Q: What does r²SCAN+rVV10 give for the band of the bend of SiH bonded to three Si (mixed with the bend of H bonded to Ge and Si; 2 modes per cell) at the reacting site after the step GeH3* → GeH* + H2(g) (at two bonded surface atoms (Si-GeH3 and Si-H)) on Si(110) covered with hydrogen except at the reacting site (1.3 nm² supercell) (remark: the product may have lower forms)?
A: The harmonic wavenumber (intensity-weighted mean) is 630 cm-1 and the harmonic wavenumber with D in place of H is 455 cm-1.

Task: estimate the r²SCAN+rVV10 result for the band of the antisymmetric Si-Cl stretch of Cl bonded to Si (mixed with the skeletal bend at Si bonded to three Cl and O; 2 modes per cell) at the reacting site after the step Hf-O-H* + SiCl4 → Hf-O-SiCl3* + HCl (earlier: HfCl4 binds at O-H and loses Cl as HCl, then H2O replaces the grafted group's Cl with OH, releasing HCl (three times)) on (101) surface of α-cristobalite SiO2 with 4.9 Q³ silanols/nm² (1.6 nm² supercell) (remark: such values missed their lab check in r2SCAN+rVV10; the product may have lower forms).
Answer: harmonic wavenumber (intensity-weighted mean) 598 cm-1 and harmonic wavenumber with D in place of H 581 cm-1